DFT results

Vac_{N}^{0} (next to 1 Cr, 3 Ti and 2 V) in CrVTi4N6 (C2/m) (24-atom cell, from the pure elements) was studied in DFT-r2SCAN, where its energy of formation equals 2.49 eV.
Within DFT-PBEsol, H_{i}^{0} in CeC3O6H3 (R3m) (26-atom cell, from the pure elements) is found to have an energy of formation of 0.43 eV.
Within DFT-HSE06, V_{Al}^{0} (next to 6 Al, 3 Cu and 3 Ti) in AlCuTi2 (P3m1) (32-atom cell, from the pure elements) (remark: doubtful: it includes the strain energy of another functional's geometry) is found to have an energy of formation of 2.28 eV.
A neutral Hf-on-Ti antisite in HfZr2TiN4 (P3m1) (32-atom cell, from the pure elements) was studied in DFT-PBEsol, where its energy of formation equals -0.32 eV.
Within MACE-MPA-0 (machine-learned potential), La_{Zn}^{0} (site 3 of 3) in Al3Zn4CuLa2 (P-4m2) (30-atom cell, from the pure elements) is found to have an energy of formation of 1.25 eV.
A neutral H vacancy (site 2 of 3) in LiH3NI (P21) (48-atom cell, from the pure elements) was studied in rVV10, where its energy of formation equals 2.49 eV.
Within DFT-HSE06, S_{i}^{0} in Pt3Rb2S4 (Fmmm) (36-atom cell, from the pure elements) (remark: doubtful: it includes the strain energy of another functional's geometry) is found to have an energy of formation of 0.65 eV.
V_{N}^{0} in PtY2N2 (I4/mmm) (25-atom cell, from the pure elements) was studied in DFT-HSE06 (remark: doubtful: it includes the strain energy of another functional's geometry), where its energy of formation equals 2.22 eV.
Within r²SCAN+D3(BJ), V_{S}^{0} in La3SO3 (R-3) (28-atom cell, from the pure elements) is found to have an energy of formation of 5.56 eV.
Zr_{i}^{0} in Ti2ZrO6 (C2) (36-atom cell, from the pure elements) was studied in DFT-PBEsol, where its energy of formation equals 0.94 eV.
Within MS1, V_{As}^{0} (site 1 of 3) in Ga7As5Sb2 (Imm2) (28-atom cell, from the pure elements) (remark: doubtful: it includes the strain energy of another functional's geometry) is found to have an energy of formation of 3.08 eV.
V_{Rh}^{0} (site 1 of 5) in Rh12Zr3Sc (P4/mmm) (32-atom cell, from the pure elements) was studied in DFT-PBEsol, where its energy of formation equals 2.24 eV.
Within PET-OMAD-S (machine-learned potential), Ta_{W}^{0} in WTa2CN2 (P3m1) (24-atom cell, from the pure elements) is found to have an energy of formation of -1.11 eV.
V_{Au}^{0} in AlAuPd4 (C2/m) (36-atom cell, from the pure elements) was studied in r²SCAN+SOC (remark: doubtful: it includes the strain energy of another functional's geometry), where its energy of formation equals 1.54 eV.
Within SevenNet-l3i5 (machine-learned potential), O_{i}^{0} in Pt3CaSi (I4mm) (25-atom cell, from the pure elements) is found to have an energy of formation of -0.94 eV.
Within DFT (LDA), Ag_{Y}^{0} (next to 5 Ag and 3 Ga) in GaAg3Y4 (R-3m) (32-atom cell, from the pure elements) (remark: doubtful: it includes the strain energy of another functional's geometry) is found to have an energy of formation of 1.45 eV.